Task: estimate the HSE06 result for substitutional C on the N site in wurtzite aluminium nitride [#186] (+5 charge state, C relaxes to an interstitial-like position next to the vacated site) (remark: the force constants are rough).
Answer: on-site force constant of C (softest direction) 4.0 eV/Å², on-site force constant of C (intermediate direction) 6.6 eV/Å² and on-site force constant of C (stiffest direction) 103 eV/Å²